Computed values

rev-vdW-DF2 run on N2H4 adsorbed on Ir(111) precovered with 1.9 (Cp) per nm², 1.61 nm² cell (remark: the layer has a lower arrangement that the search missed) finished: net Bader charge on the adsorbate = 0.19 e, work function change on adsorption = -0.11 eV, highest harmonic wavenumber of the adsorbate = 3374 cm-1
r2SCAN+rVV10 on rescaled rev-vdW-DF2 geometries run on interstitial F in the subsurface of Si/Ti-terminated Ti5Si3(0001), fluorine overlayer of 4.2 atoms/nm² (2 per cell), most loosely bound atom at its most stable interstitial site within a depth of 2.15 Å, others left adsorbed (remark: the same calculation in rev-vdW-DF2 missed its lab check on pure metals; the slab may have a lower magnetic state; run without spin, though it may be magnetic) finished: energy relative to F on the surface = 0.61 eV